Calculated properties

At the r²SCAN ΔSCF level, the O atom (of those within 4 Å) whose 1s level changes most at an O vacancy holding one H (charge +1) in amorphous In-Zn mixed oxide with a molar In-to-Zn ratio of 1:1 (remark: not checked against measurements; a learned potential made the glass; without the cell's charged background, about 0.2 eV higher per unit of positive charge; some sites aren't minima in HSE06; some sites include a lasting rearrangement of the glass) shows an O 1s core-level shift (CLS) averaged over 21 sites and referenced to the mean O binding energy in the defect-free film of 0.07 eV, a ΔBE(O 1s) relative to the O mean in the defect-free film (min of 21 sites) of -0.44 eV, an O 1s binding energy minus its mean over O atoms in the defect-free film, highest of 21 sites of 0.38 eV, an O 1s XPS binding energy shift from the oxygen average of the defect-free film, mean of the 7 sites coordinated to 2 In and 2 Zn of 0.06 eV, an O 1s XPS binding energy shift from the oxygen average of the defect-free film, mean of the 7 sites coordinated to 3 In and 1 Zn of 0.21 eV and an O 1s XPS binding energy shift from the oxygen average of the defect-free film, mean of the 3 sites coordinated to 1 In and 3 Zn of 0.15 eV.
At the HSE06 ΔSCF on r²SCAN geometries level, an O atom (neighbours Zn at 1.96 Å (which has 4 O), Ga at 1.97 Å (5 O), Ga at 1.97 Å (5 O); 2.56 Å from the defect) at an O vacancy holding one H (charge +1; as H on metal; the missing O was bonded to 1 In and 2 Zn; nearest metals Zn at 1.9 Å, In at 1.9 Å, Zn at 1.9 Å, Ga at 3.5 Å and Ga at 3.7 Å) in amorphous In-Ga-Zn oxide (In:Ga:Zn = 1:2:1) (remark: not checked against measurements; a learned potential made the glass; includes a lasting rearrangement of the glass; without the cell's charged background, about 0.2 eV higher per unit of positive charge) shows an EB(O 1s) − ⟨EB(O 1s, defect-free film)⟩ of -0.03 eV.
At the r²SCAN ΔSCF on HSE06 geometries level, an O atom (bonded to 1 Al at 1.80 Å, 1 Ga at 1.90 Å and 2 Zn at 2.01 to 2.19 Å; 2.6 Å from the defect's centre; 0.4 Å into the amorphous Al2O3 from the interface) at an O vacancy with added N (charge +2; spin moment 1 μB; 0.6 Å into the amorphous InGaZn4O7 from the interface) in a stack of amorphous InGaZn4O7 with an amorphous Al2O3 overlayer (remark: atoms' shifts narrowly missed their lab check; one small model of the interface; the mean of any spin-split line; includes a wider rearrangement of the stack) shows a XPS binding-energy shift of O 1s from the same atom's defect-free value of 0.15 eV.
At the LAK ΔSCF on r²SCAN geometries level, an O atom (neighbours Zn at 2.06 Å (which has 4 O), In at 2.17 Å (5 O), In at 2.18 Å (6 O), In at 2.18 Å (5 O); 3.25 Å from the defect) at an O vacancy (charge 0; the missing O was bonded to 3 In and 1 Zn; nearest metals In at 1.6 Å, Zn at 1.8 Å, In at 2.0 Å, In at 2.9 Å and In at 3.7 Å) in amorphous In-Zn oxide (In:Zn = 2:1) (remark: not checked against measurements; a learned potential made the glass; includes a lasting rearrangement of the glass) shows an EB(O 1s) − ⟨EB(O 1s, defect-free film)⟩ of 0.03 eV.
According to CCSD(T) with a fixed core hole on r²SCAN+rVV10 geometries, an O atom (bonded to C) of gaseous acetone (molecule in vacuo) has an O 1s BE shift from O with 2 bonded H neighbors in H2O vapor of -1.83 eV.
At the PBEsol ΔSCF on HSE06 geometries level, an O atom (bonded to 1 H at 0.96 Å, 2 Zn at 2.10 to 2.14 Å and 1 In at 2.28 Å; bonded to the added H; 2.5 Å into the amorphous InGaZn4O7 from the interface) at an O vacancy with added 2 H (charge +4; 1.0 Å into the amorphous InGaZn4O7 from the interface) in a stack of amorphous HfO2 on amorphous InGaZn4O7 (remark: atoms' shifts narrowly missed their lab check; one small model of the interface; includes a wider rearrangement of the stack; the passivant doesn't stay bonded at the defect) shows an O 1s XPS peak shift toward higher binding energy from the average position inside the amorphous InGaZn4O7 before the defect is introduced of 1.89 eV, an initial-state contribution to the O 1s core-level shift relative to the mean line position inside defect-free amorphous InGaZn4O7 of 1.22 eV and a ΔBE(O 1s), final-state component, w.r.t. avg. BE inside defect-free a-InGaZn4O7 of 0.67 eV.
At the LAK ΔSCF on r²SCAN geometries level, an O atom (neighbours Zn at 1.99 Å (which has 4 O), Zn at 2.04 Å (4 O), Zn at 2.06 Å (4 O), In at 2.21 Å (5 O); 3.72 Å from the defect) at interstitial H (charge -1; as H on metal; nearest metals Zn at 1.7 Å, Zn at 1.7 Å, Zn at 2.5 Å, Zn at 2.7 Å and In at 3.0 Å) in amorphous phase of In-Ga-Zn-O with 2:1:3 cation stoichiometry (remark: not checked against measurements; a learned potential made the glass; usually not the lowest form at this charge; includes a lasting rearrangement of the glass; without the cell's charged background, about 0.2 eV higher per unit of positive charge) shows an EB(O 1s) − ⟨EB(O 1s, defect-free film)⟩ of 0.38 eV.
According to r²SCAN ΔSCF, an O atom (neighbours Zn at 1.94 Å (which has 4 O), Zn at 2.05 Å (5 O), In at 2.18 Å (5 O), In at 2.24 Å (6 O)) in amorphous In-Zn oxide (In:Zn = 1:2) (defect-free, quenched sample 5) (remark: not checked against measurements; a learned potential made the glass) has an EB(O 1s) − ⟨EB(O 1s, defect-free film)⟩ of -0.05 eV.
At the PBEsol ΔSCF on r²SCAN+rVV10 geometries level, an O atom (bonded to N, and to 2 Hf of the surface) of intact adsorbed N2O on bare m-HfO2(001) surface (adsorbed at an areal density of 0.95/nm²) (remark: not checked against measurements; the surface is metastable, as it has a lower form) shows an O 1s binding energy shift relative to O bonded to N in gas-phase N2O of -3.65 eV.
According to r²SCAN ΔSCF, an O atom (of a hydroxyl; neighbours In at 2.15 Å (which has 5 O), In at 2.16 Å (5 O), In at 2.33 Å (6 O); H at 0.968 Å; 0.97 Å from the defect) at interstitial H (charge +1; as a hydroxyl; nearest metals In at 2.7 Å, In at 2.7 Å, In at 2.9 Å, Zn at 3.1 Å and In at 3.1 Å) in amorphous phase of In-Ga-Zn-O with 10:1:1 cation stoichiometry (remark: a learned potential made the glass; without the cell's charged background, about 0.2 eV higher per unit of positive charge) has an EB(O 1s) − ⟨EB(O 1s, defect-free film)⟩ of 1.99 eV.
According to PBEsol ΔSCF on HSE06+D3(BJ) geometries, an O atom (bonded to 3 Hf at 2.15 to 2.31 Å; 0.0 Å from the defect's centre; 2.0 Å into the amorphous HfO2 from the interface) at an O dangling bond (backed by three Hf) (charge -1; 2.0 Å into the amorphous HfO2 from the interface) in a stack of a-HfO2/1L-MoS2 heterostructure (remark: atoms' shifts narrowly missed their lab check; one small model of the interface) has an O 1s XPS peak shift toward higher binding energy from the average position inside the amorphous HfO2 before the defect is introduced of -0.68 eV, an initial-state contribution to the O 1s core-level shift relative to the mean line position inside defect-free amorphous HfO2 of -0.44 eV and a ΔBE(O 1s), final-state component, w.r.t. avg. BE inside defect-free a-HfO2 of -0.24 eV.
According to HSE06 ΔSCF on r²SCAN geometries, an O atom (neighbours Ga at 1.88 Å (which has 4 O), Ga at 1.98 Å (4 O), Zn at 2.10 Å (4 O), In at 2.18 Å (5 O); 2.41 Å from the defect) at an O vacancy holding one H (charge +1; as H on metal; the missing O was bonded to 2 In, 1 Ga and 1 Zn; nearest metals Ga at 1.6 Å, Zn at 2.1 Å, In at 2.4 Å, In at 2.5 Å and Ga at 3.2 Å) in amorphous phase of In-Ga-Zn-O with 4:1:1 cation stoichiometry (remark: not checked against measurements; a learned potential made the glass; without the cell's charged background, about 0.2 eV higher per unit of positive charge) has an EB(O 1s) − ⟨EB(O 1s, defect-free film)⟩ of 1.23 eV.
According to LAK ΔSCF on r²SCAN geometries, an O atom (neighbours Ga at 1.80 Å (which has 4 O), Ga at 1.95 Å (5 O), In at 2.14 Å (5 O); 2.65 Å from the defect) at interstitial H (charge -1; as H on metal; nearest metals In at 1.9 Å, In at 1.9 Å, In at 2.8 Å, Ga at 3.0 Å and Ga at 3.1 Å) in amorphous phase of In-Ga-Zn-O with 2:3:1 cation stoichiometry (remark: not checked against measurements; a learned potential made the glass; usually not the lowest form at this charge; includes a lasting rearrangement of the glass; without the cell's charged background, about 0.2 eV higher per unit of positive charge) has an EB(O 1s) − ⟨EB(O 1s, defect-free film)⟩ of -1.00 eV.
According to PBEsol ΔSCF on HSE06 geometries, an O atom (bonded to 4 Hf at 2.15 to 2.27 Å; 2.5 Å from the defect's centre; 1.3 Å into the amorphous HfO2 from the SiO2/HfO2 interface nearest the channel's upper face) at an O vacancy (charge 0; 1.0 Å into the amorphous SiO2 from the SiO2/HfO2 interface nearest the channel's upper face) in a stack of HfO2 on SiO2/Si(110) (remark: atoms' shifts narrowly missed their lab check; one small model of the interface; includes this model's interface dipole) has an O 1s core-level shift relative to the mean binding energy inside the defect-free amorphous SiO2 on the channel's upper face of -1.07 eV, an initial-state (ground-state) contribution to the O 1s CLS vs. the mean line in defect-free amorphous SiO2 on the upper face of the channel of 0.14 eV and a final-state (core-hole screening) term of the O 1s binding-energy shift relative to the average line in the amorphous SiO2 on the channel's top face without the defect of -1.21 eV.
At the PBEsol ΔSCF on r²SCAN geometries level, an O–La defect pair (O_i–La_Al) in alpha-Al2O3 (charge 0, atom: O with 1 O at 1.44 Å, 2 Al at 1.83 to 1.97 Å and 1 La at 2.51 Å, bonded to the defect's own O) (remark: such values missed their lab check) shows an O 1s XPS chemical shift relative to the defect-free host of 1.45 eV.
According to HSE06 ΔSCF on HSE06+D3(BJ) geometries, an O atom (bonded to 3 Hf at 2.09 to 2.18 Å; 1.1 Å from the defect's centre; 1.9 Å into the amorphous HfO2 from the interface) at an O vacancy (charge +2; 1.1 Å into the amorphous HfO2 from the interface) in a stack of amorphous HfO2 on monolayer WS2 (remark: atoms' shifts narrowly missed their lab check; one small model of the interface; atoms move off their sites; the defect has rebonded away from its first site) has a XPS binding-energy shift of O 1s from the same atom's defect-free value of 1.14 eV.
According to HSE06 ΔSCF, an O atom (bonded to 2 Si at 1.64 Å with an angle of 122°; 6.2 Å from the defect's centre; 3.8 Å into the amorphous SiO2 from the interface) at interstitial H (charge +1; 0.1 Å into the amorphous SiO2 from the interface) in a stack of SiO2/4H-SiC(11-20) structure after nitridation (remark: atoms' shifts narrowly missed their lab check; one small model of the interface) has a XPS binding-energy shift of O 1s from the same atom's defect-free value of 0.35 eV.
According to HSE06 ΔSCF, an O atom (bonded to 3 Zr at 1.99 to 2.12 Å; 2.6 Å from the defect's centre; 1.5 Å into the amorphous ZrO2 from the interface) at an O vacancy (charge +2; 1.9 Å into the amorphous ZrO2 from the interface) in a stack of amorphous Al2O3 with an amorphous ZrO2 overlayer (remark: atoms' shifts narrowly missed their lab check; one small model of the interface; includes a wider rearrangement of the stack; atoms move off their sites; the defect has rebonded away from its first site) has an O 1s XPS peak shift toward higher binding energy from the average position inside the amorphous ZrO2 before the defect is introduced of 0.68 eV.
At the PBEsol ΔSCF on HSE06 geometries level, an O atom (bonded to 2 Si at 1.69 to 1.70 Å, 1 Hf at 2.52 Å and 1 Zr at 2.79 Å; 2.8 Å from the defect's centre; 0.4 Å into the amorphous SiO2 from the interface) at an O vacancy with added Cl (charge +1; 0.1 Å into the amorphous SiO2 from the interface) in a stack of layer of (100)-oriented o-Hf0.5Zr0.5O2 with an amorphous SiO2 underlayer (remark: atoms' shifts narrowly missed their lab check; one small model of the interface; the alloy is an ordered stand-in; includes this model's interface dipole) shows an O 1s core-level binding energy shift, referenced to the mean line inside orthorhombic Hf0.5Zr0.5O2 without the defect of 2.26 eV, an initial-state part of the O 1s shift relative to the mean line inside the orthorhombic Hf0.5Zr0.5O2 without the defect of 1.30 eV and a final-state part of the O 1s CLS vs. the mean line in the interior of defect-free o-Hf0.5Zr0.5O2 of 0.96 eV.
According to PBEsol ΔSCF on r²SCAN geometries, a Sc–Mg defect pair (Sc_Hf–Mg_Hf) in HfZrO4 (Pc) (polar orthorhombic phase, Hf and Zr in alternate (001) planes, charge -1, atom: O with 1 O at 1.50 Å, 1 Sc at 2.17 Å, 1 Mg at 2.29 Å and 2 Zr at 2.31 to 2.85 Å, 2.2 Å from the defect) (remark: such values missed their lab check) has an O 1s BE shift referenced to the same crystallographic site in the pristine host of 2.01 eV and an O 1s core-level binding energy shift relative to the average over O sites in the perfect crystal of 1.78 eV.
At the PBEsol ΔSCF on HSE06 geometries level, an O atom (bonded to 1 O at 1.45 Å and 2 Hf at 2.05 to 2.23 Å; bonded to the added O; 0.9 Å into the amorphous HfO2 from the interface) at interstitial O (charge 0; 1.0 Å into the amorphous HfO2 from the interface) in a stack of amorphous In3GaZn2O8 with an amorphous HfO2 overlayer (remark: atoms' shifts narrowly missed their lab check; one small model of the interface) shows an O 1s XPS peak shift toward higher binding energy from the average position inside the amorphous HfO2 before the defect is introduced of 1.84 eV, an initial-state contribution to the O 1s core-level shift relative to the mean line position inside defect-free amorphous HfO2 of 1.59 eV and a ΔBE(O 1s), final-state component, w.r.t. avg. BE inside defect-free a-HfO2 of 0.25 eV.
According to HSE06 ΔSCF, an O atom (bonded to 2 Al at 1.82 to 1.83 Å and 1 Ga at 1.95 Å; 2.5 Å from the defect's centre; 1.0 Å into the amorphous Al2O3 from the interface at the Ga face (0001) of Al0.25Ga0.75N) at an O vacancy (charge +1; spin moment 1 μB; 3.0 Å into the amorphous Al2O3 from the interface at the Ga face (0001) of Al0.25Ga0.75N) in a stack of Al2O3 on (0001) Al0.25Ga0.75N (remark: atoms' shifts narrowly missed their lab check; one small model of the interface; the glass has partly ordered; the mean of any spin-split line) has a XPS binding-energy shift of O 1s from the same atom's defect-free value of 0.49 eV.
At the HSE06 ΔSCF on r²SCAN geometries level, an O atom (neighbours In at 2.05 Å (which has 5 O), In at 2.09 Å (6 O), In at 2.19 Å (6 O); 2.94 Å from the defect) at an O vacancy (charge 0; the missing O was bonded to 1 In, 2 Ga and 1 Zn; nearest metals Ga at 1.6 Å, Ga at 1.6 Å, In at 2.2 Å, Zn at 2.4 Å and In at 3.7 Å) in amorphous phase of In-Ga-Zn-O with 2:1:1 cation stoichiometry (remark: not checked against measurements; a learned potential made the glass) shows an EB(O 1s) − ⟨EB(O 1s, defect-free film)⟩ of -0.12 eV.
According to HSE06 ΔSCF on r²SCAN+rVV10 geometries, an O atom (in HO2; bonded to O, and to Ti of the surface; accepting an H bond from O) of the adsorbed product of the step OH* + H2O2 → OOH* + H2O on hydroxylated anatase TiO2(001) surface (4.7 terminal OH/nm²) (adsorbed at an areal density of 0.78/nm²) (remark: not checked against measurements; the real surface's full reconstruction is left out; the product may have lower forms; less sure, as electrons probably drifted into a level that the hole pulls down) has an O 1s core-level shift (CLS) referenced to the O with H and O as bonded neighbors in isolated gas-phase H2O2 of -2.81 eV.